Ga₂Ru₃Hf [P3̄m1, No. 164] by DFT-r2SCAN → R at λ = 450 nm 47 %, R at λ = 550 nm 44 %, R at λ = 633 nm 47 %, R at λ = 650 nm 47 %